Computed values

SnTi2Zn2O8 (C2/m) / SevenNet-0 (machine-learned potential) / lowest ω_opt(Γ) (< 0 if imaginary) 70.11 1/cm
GaCo2YCa (Imm2) / MS1 / formation energy per atom -0.1 eV per atom
Sr3In2O6 (I4/mmm), -1.5% biaxial strain in the (001) plane / r²SCAN / harmonic average of the effective mass of holes over crystal directions 0.880 m₀ / elastic strain energy 5.998 meV/atom / avg. in-plane stress (+ = tension) -3.925 GPa
NiPt2Fe (P4/mmm), biaxially strained by +0.75% in the (001) plane / r²SCAN / volume per atom 14 A^3/atom
HfMnRhGe (F-43m) / BLYP / formation energy per atom -0.3 eV per atom
Cd2Pb3S5 (I4/mmm), biaxially strained by +1.5% in the (100) plane / HISS+SOC / theoretical bandgap energy 0.7 eV
PbScIO6 (P312) / GGA-PBEsol / optical reflectivity at a wavelength of 589 nm 18.89 % / refractive index at 589 nm 2.415 / refractive index at 193 nm 2.303 / extinction coefficient κ (λ = 193 nm) 1.208
Pb2CdSnTe4 (R3m), -1.5% uniaxial strain along [0001] / HSE12 / theoretical direct gap Eg,dir 1.050 eV